- HfO2, nanosheet: DFT (PBE) lowest optical-branch frequency at the BZ center (negative for an imaginary mode) 272.5 cm-1
- fluorite-type CoSi2 (Fm-3m, cubic), (110) in-plane biaxial strain of -1.6%: GFN1-xTB (tight binding) lowest optical-branch frequency at the BZ center (negative for an imaginary mode) 304.2 cm-1